{"formula": "ZnSnN2", "sg": "Pna21", "case": "on the lattice of ZnGeN2", "xc": "GLLB-SC", "reciprocal of the direction-averaged inverse hole effective mass [m0]": 0.387}